Computed values

## bare Ru(0001), pyridine adsorbed, 1.01 nm² cell
r2SCAN+rVV10 results
adsorption-induced dipole moment per cell, positive if its positive end points away from the surface: 0.47 e Å
work function change upon adsorption: -0.87 eV
ZPVE contribution to the adsorption energy: -0.07 eV